First-principles data

r2SCAN run on Si(CN2)2(100) (#224), top layer a half layer of Si, then 2 N finished: perpendicular relaxation of the outermost silicon atoms away from the slab's central plane = 0.02 Å
r2SCAN run on TaCrP(210) (#62), top layer P, then Ta finished: perpendicular relaxation of the outermost phosphorus atoms away from the slab's central plane = 0.01 Å
r2SCAN+U run on CaFe4O6 (Cmcm), (001) surface, ending in half a plane of O over Fe finished: perpendicular relaxation of the outermost oxygen atoms away from the slab's central plane = -0.21 Å
r2SCAN run on La8CoRuRh2(10-1) (#10), top layer 2 La, then 2 La and CoRuRh2 finished: perpendicular relaxation of the outermost lanthanum atoms away from the slab's central plane = -0.17 Å
r2SCAN run on Ba4YCo3O12(100) (#12), top layer O, then Ba finished: perpendicular relaxation of the outermost oxygen atoms away from the slab's central plane = -0.11 Å
r2SCAN run on CaCo2Ga3(100) (#63), top layer a half layer of CaGa, then Ga finished: perpendicular relaxation of the outermost calcium atoms away from the slab's central plane = -0.32 Å, perpendicular relaxation of the outermost gallium atoms away from the slab's central plane = -0.07 Å
r2SCAN run on ScZr2N3(0001) (#164), top layer a half layer of Sc, then N finished: perpendicular relaxation of the outermost scandium atoms away from the slab's central plane = -0.24 Å
r2SCAN run on Zr5TiZn4(101) (#123), top layer ZrZn, then ZrZn and ZrTi finished: perpendicular relaxation of the outermost zirconium atoms away from the slab's central plane = -0.11 Å, perpendicular relaxation of the outermost zinc atoms away from the slab's central plane = -0.01 Å
r2SCAN run on CrTa2O6(100) (#136), top layer 3 O, then CrTa2 finished: perpendicular relaxation of the outermost oxygen atoms away from the slab's central plane = 0.06 Å
r2SCAN run on Sr2Cu3O5(100) (#65), top layer Sr2Cu3O5, then Sr2Cu3O5 finished: perpendicular relaxation of the outermost oxygen atoms away from the slab's central plane = -0.01 Å, perpendicular relaxation of the outermost copper atoms away from the slab's central plane = -0.08 Å, perpendicular relaxation of the outermost strontium atoms away from the slab's central plane = -0.06 Å
r2SCAN run on CaV4O6(130) (#63), top layer a half layer of CaO, then O finished: perpendicular relaxation of the outermost oxygen atoms away from the slab's central plane = 0.00 Å, perpendicular relaxation of the outermost calcium atoms away from the slab's central plane = -0.09 Å
r2SCAN run on Sr3Pt2O6(010) (#15), top layer a half layer of Pt, then PtO4 finished: perpendicular relaxation of the outermost platinum atoms away from the slab's central plane = -0.53 Å
r2SCAN run on La2FeCoSi2(001) (#115), top layer La, then Si finished: perpendicular relaxation of the outermost lanthanum atoms away from the slab's central plane = -0.01 Å
r2SCAN run on kappa-phase Zr9Mo4B(10-11), top layer a half layer of Mo, then Zr finished: perpendicular relaxation of the outermost molybdenum atoms away from the slab's central plane = -0.21 Å
r2SCAN run on WC-type TaN(0001), top layer a half layer of N, then Ta finished: perpendicular relaxation of the outermost nitrogen atoms away from the slab's central plane = -0.31 Å
r2SCAN run on EuRh2P2(101) (#139), top layer P, then Rh finished: perpendicular relaxation of the outermost phosphorus atoms away from the slab's central plane = 0.02 Å
r2SCAN run on B19 MoIr(101) (#51), top layer Mo, then Ir finished: perpendicular relaxation of the outermost molybdenum atoms away from the slab's central plane = -0.25 Å
r2SCAN run on V3B4(112) (#71), top layer B, then VB finished: perpendicular relaxation of the outermost boron atoms away from the slab's central plane = -0.04 Å
r2SCAN run on Mg5Pt4Au(001) (#123), top layer a half layer of Au, then Mg finished: perpendicular relaxation of the outermost gold atoms away from the slab's central plane = -0.13 Å
r2SCAN run on NiPtIrO6(10-12) (#163), top layer a half layer of O, then 2 O, a half layer of O and PtIr finished: perpendicular relaxation of the outermost oxygen atoms away from the slab's central plane = 0.07 Å
r2SCAN run on Fe5Ga3 (Cmmm), (221) surface, ending in Fe5Ga3 over Fe5Ga3 finished: perpendicular relaxation of the outermost gallium atoms away from the slab's central plane = 0.25 Å, perpendicular relaxation of the outermost iron atoms away from the slab's central plane = -0.11 Å
r2SCAN run on LaAg(SeO4)2(001) (#2), top layer O, then O and O finished: perpendicular relaxation of the outermost oxygen atoms away from the slab's central plane = 0.04 Å
r2SCAN run on RbScCr2O8 (P-3m1), (10-10) surface, ending in O (out of CrO2) over CrO (out of CrO2) and 2 O finished: perpendicular relaxation of the outermost oxygen atoms away from the slab's central plane = -0.11 Å
r2SCAN run on Cu2Sb-type MnAlGe(100) (#129), top layer MnAlGe, then MnAlGe finished: perpendicular relaxation of the outermost manganese atoms away from the slab's central plane = 0.05 Å, perpendicular relaxation of the outermost aluminum atoms away from the slab's central plane = -0.02 Å, perpendicular relaxation of the outermost germanium atoms away from the slab's central plane = 0.18 Å
r2SCAN run on DyCu4Au(110) (#216), top layer a half layer of Cu, then DyCu2Au finished: perpendicular relaxation of the outermost copper atoms away from the slab's central plane = -0.17 Å
r2SCAN run on Rh2As(111) (#225), top layer Rh, then As finished: perpendicular relaxation of the outermost rhodium atoms away from the slab's central plane = -0.11 Å
r2SCAN run on ReAl12(110) (#204), top layer a half layer of Al, then 2 Al and 2 Al finished: perpendicular relaxation of the outermost aluminum atoms away from the slab's central plane = -0.35 Å
r2SCAN run on Ba(OH)Br(100) (#62), top layer H, then Ba finished: perpendicular relaxation of the outermost hydrogen atoms away from the slab's central plane = -0.43 Å
r2SCAN run on Mg2B2O5 (P-1), (10-1) surface, ending in O over Mg finished: perpendicular relaxation of the outermost oxygen atoms away from the slab's central plane = -0.12 Å
r2SCAN run on Mg7Zr(103) (#139), top layer a half layer of Mg, then Mg and Mg finished: perpendicular relaxation of the outermost magnesium atoms away from the slab's central plane = -0.19 Å
r2SCAN run on BaPt4Si4 (I4/m), (100) surface, ending in half a plane of Ba over 2 Si finished: perpendicular relaxation of the outermost barium atoms away from the slab's central plane = -0.08 Å
r2SCAN run on Mg3WO6 (R-3), (01-12) surface, ending in MgO2 over Mg finished: perpendicular relaxation of the outermost magnesium atoms away from the slab's central plane = -0.38 Å, perpendicular relaxation of the outermost oxygen atoms away from the slab's central plane = -0.08 Å